| compound | symmetry | case | measured | theory | remark | result |
|---|---|---|---|---|---|---|
| tetragonal La2MgZnN | P4/mmm | at 1.5 GPa | - | LDA | - | average DOS within approximately ±0.2 eV of the Fermi level 0.687 states/eV per atom |
| tetragonal ScPtPd2 | P4/mmm | - | - | r²SCAN | - | average DOS within approximately ±0.2 eV of the Fermi level 0.672 states/eV per atom; average v_F 3.932 10⁵ m/s |
| tetragonal Hf3TiCN3 | I4mm | - | - | r²SCAN | - | average DOS within approximately ±0.2 eV of the Fermi level 0.285 states/eV per atom |
| tetragonal Ti2Rh | I4/mmm | -1.2% biaxial strain in the (001) plane | - | LAK | doubtful: the average over energy may be far from the value at the Fermi level itself, and can even change the other way | average DOS within approximately ±0.2 eV of the Fermi level 0.423 states/eV per atom |
| LaPd2In | R-3m | - | - | TM | - | average DOS within approximately ±0.2 eV of the Fermi level 0.550 states/eV per atom; average v_F 5.484 10⁵ m/s |
| Cd5Se4Te | C2/m | - | - | LAK | - | average DOS within approximately ±0.2 eV of the Fermi level 0.075 states/eV per atom |
| kotulskite (PdTe) | P6_3/mmc | -2.25% uniaxial strain along [0001], other dimensions held | - | HSE | - | average DOS within approximately ±0.2 eV of the Fermi level 0.381 states/eV per atom; average v_F 6.986 10⁵ m/s; strain energy 5.713 meV/atom; uniaxial stress σ (positive in tension) -3.988 GPa |
| tetragonal HfZrZnIn | P4mm | - | - | SCAN | - | average DOS within approximately ±0.2 eV of the Fermi level 0.816 states/eV per atom; average v_F 3.076 10⁵ m/s |
| TiRhAg2 | I4/mmm | - | - | HSE | - | average DOS within approximately ±0.2 eV of the Fermi level 0.313 states/eV per atom; average v_F 5.232 10⁵ m/s |
| tetragonal YTi2Fe3 | P4/mmm | - | - | mBEEF | - | average DOS within approximately ±0.2 eV of the Fermi level 0.346 states/eV per atom |
| orthorhombic Sr2Mg2HfScPd4 | C222 | - | - | r²SCAN | - | average DOS within approximately ±0.2 eV of the Fermi level 0.563 states/eV per atom |
| tetragonal Mn2As | P4/nmm | +2% uniaxial strain along [100] | unstrained Mn2As (tetragonal, P4/nmm): ordered moment = 3.5 μB (for Mn, 290 K, Mn II site) | HSE | - | average DOS within approximately ±0.2 eV of the Fermi level 0.195 states/eV per atom; spin polarization P close to the Fermi level -17.50 %; highest spin moment of any atom 4.452 μB; strain energy 2.366 meV/atom; uniaxial stress σ (positive in tension) 2.054 GPa |
| orthorhombic Mo4AlPt3 | Amm2 | - | - | HSE | - | average DOS within approximately ±0.2 eV of the Fermi level 0.428 states/eV per atom |
| hexagonal V4AlC2P | P-6m2 | - | - | OFR2 | - | average DOS within approximately ±0.2 eV of the Fermi level 0.467 states/eV per atom |
| hexagonal TaRh3 | P6_3/mmc | - | - | r2SCAN+rVV10 | - | average DOS within approximately ±0.2 eV of the Fermi level 0.638 states/eV per atom |
| WP2 | C2/m | +3% biaxial strain in the (100) plane, other dimensions held | - | GGA-PBEsol | - | average DOS within approximately ±0.2 eV of the Fermi level 0.302 states/eV per atom; strain energy 36.19 meV/atom; ⟨σ_∥⟩ (tension positive) 12.47 GPa |